SevenNet-l3i5 (machine-learned potential) gives ZrTaSi4 (space group Amm2, orthorhombic) a lowest ω_opt(Γ) (< 0 if imaginary) of 102.9 cm⁻¹. MACE-MPA-0 (machine-learned potential) gives Al3SbAs2 (space group P3m1) (-3% biaxial strain in the (0001) plane) a lowest ω_opt(Γ) (< 0 if imaginary) of 55.83 cm⁻¹. MEAM (force field) predicts that MnFeCo2Ni4 (space group Pmm2, orthorhombic) has a lowest ω_opt(Γ) (< 0 if imaginary) of 137.5 cm⁻¹. DFT (PBE) predicts that NaO (space group P-62m, hexagonal) (-2.4% equibiaxial strain in (11-20), other strain components zero) has a lowest ω_opt(Γ) (< 0 if imaginary) of 158.1 cm⁻¹, a mean clamped-ion dielectric constant of 2.477 and a n_avg (long-wavelength limit, mean over directions) of 1.574. AM05 gives Zn2C (space group Fm-3m, cubic) a lowest ω_opt(Γ) (< 0 if imaginary) of 207.6 cm⁻¹. PET-OMAD-S (machine-learned potential) gives cubic LaAlO3 (space group Pm-3m) (-2% uniaxial strain along [110]) a lowest ω_opt(Γ) (< 0 if imaginary) of 74.19 cm⁻¹. EAM (force field) predicts that CoCu (space group Cmmm, orthorhombic) has a lowest ω_opt(Γ) (< 0 if imaginary) of 121.6 cm⁻¹. PET-OMAD-S (machine-learned potential) predicts that ordered TiSi0.5Ge0.5 (space group P2/m, monoclinic) (biaxially strained by -1.5% in the (001) plane) has a lowest ω_opt(Γ) (< 0 if imaginary) of 123.8 cm⁻¹. r2SCAN meta-GGA gives GaBP2 (space group R3m, rhombohedral) a lowest ω_opt(Γ) (< 0 if imaginary) of 131.2 cm⁻¹. DFT (PBEsol) predicts that K2WO4 (space group C2/m, monoclinic) (biaxially strained by -0.8% in the (001) plane) has a lowest ω_opt(Γ) (< 0 if imaginary) of 26.70 cm⁻¹. PET-OMat-S+D3(BJ) (machine-learned potential) predicts that In2GaAs3 (space group P3m1, trigonal) (biaxially strained by +3% in the (0001) plane) has a lowest ω_opt(Γ) (< 0 if imaginary) of 37.79 cm⁻¹. r2SCAN meta-GGA gives YScAl2O6 (space group P-3m1) a lowest ω_opt(Γ) (< 0 if imaginary) of 127.2 cm⁻¹. DFT (PBE) gives Ba2CaMoO6 (space group Fm-3m, cubic) (biaxially strained by +1.5% in the (001) plane) a lowest ω_opt(Γ) (< 0 if imaginary) of -98.70 cm⁻¹, a mean clamped-ion dielectric constant of 4.761, a n_avg (long-wavelength limit, mean over directions) of 2.182 and a birefringence n∥ − n⊥ relative to the optic axis of 0.003. GFN1-xTB (tight binding) gives Sn7C (space group P-43m, cubic) a lowest ω_opt(Γ) (< 0 if imaginary) of -66.61 cm⁻¹. SevenNet-l3i5+D3(BJ) (machine-learned potential) predicts that Zr2SiN4 (space group Pm, monoclinic) (remark: doubtful: it relaxed to a cell whose proportions differ from the given one's by over 8%) has a lowest ω_opt(Γ) (< 0 if imaginary) of 59.64 cm⁻¹. rVV10 gives RuNbS4 (space group P-6m2, hexagonal) a lowest ω_opt(Γ) (< 0 if imaginary) of 24.08 cm⁻¹. SevenNet-l3i5 (machine-learned potential) gives LiRh (space group P-6m2) a lowest ω_opt(Γ) (< 0 if imaginary) of 131.0 cm⁻¹. Stillinger-Weber (force field) predicts that zinc-blende ZnS (space group F-43m, cubic) (+1.5% shear, axes [001] and [110]) has a lowest ω_opt(Γ) (< 0 if imaginary) of 472.3 cm⁻¹. DFT (PBE) predicts that ordered Ge0.2Si0.8C (space group P3m1, trigonal) has a lowest ω_opt(Γ) (< 0 if imaginary) of 132.0 cm⁻¹. MACE-MPA-0 (machine-learned potential) gives Mn2SiMoO7 (space group Cm) a lowest ω_opt(Γ) (< 0 if imaginary) of 93.92 cm⁻¹. PET-OMat-S (machine-learned potential) predicts that MgW (space group Cmmm, orthorhombic) (biaxially strained by -3% in the (010) plane) has a lowest ω_opt(Γ) (< 0 if imaginary) of 95.97 cm⁻¹. MACE-MPA-0 (machine-learned potential) predicts that Hf3CN2 (space group P-3m1, trigonal) has a lowest ω_opt(Γ) (< 0 if imaginary) of 63.73 cm⁻¹. DFT (PBEsol) gives a 2D sheet of ordered W0.5Mo0.5S2 a lowest ω_opt(Γ) (< 0 if imaginary) of 144.9 cm⁻¹. PET-OMat-S (machine-learned potential) predicts that HfTi2NbN4 (space group P2/m) has a lowest ω_opt(Γ) (< 0 if imaginary) of 36.28 cm⁻¹. DFT (PBE) gives CaCdZnS3 (space group P3m1, trigonal) a lowest ω_opt(Γ) (< 0 if imaginary) of 31.40 cm⁻¹, a mean clamped-ion dielectric constant of 5.240 and a n_avg (long-wavelength limit, mean over directions) of 2.289. r2SCAN meta-GGA predicts that ScTlS2 (space group P63/mmc, hexagonal) (biaxially strained by +1% in the (10-10) plane) has a lowest ω_opt(Γ) (< 0 if imaginary) of 31.40 cm⁻¹, a mean clamped-ion dielectric constant of 7.833 and a n_avg (long-wavelength limit, mean over directions) of 2.799. DFT (PBE) predicts that GaBC (space group P-6m2, hexagonal) has a lowest ω_opt(Γ) (< 0 if imaginary) of -114.9 cm⁻¹. PET-OMat-S (machine-learned potential) predicts that Co3NiSn4 (space group R3, rhombohedral) has a lowest ω_opt(Γ) (< 0 if imaginary) of 97.31 cm⁻¹. PET-OMat-S (machine-learned potential) gives Ba2PTaS6 (space group R-3) a lowest ω_opt(Γ) (< 0 if imaginary) of -256.9 cm⁻¹. SevenNet-0 (machine-learned potential) predicts that ZnIn4SiN6 (space group Cm) has a lowest ω_opt(Γ) (< 0 if imaginary) of 92.78 cm⁻¹. DFT (PBEsol) predicts that ordered In0.25Ga0.75Sb (space group P3m1, trigonal) has a lowest ω_opt(Γ) (< 0 if imaginary) of 28.17 cm⁻¹. SevenNet-l3i5 (machine-learned potential) gives Bi2ScAlO6 (space group R3, rhombohedral) a lowest ω_opt(Γ) (< 0 if imaginary) of 76.39 cm⁻¹.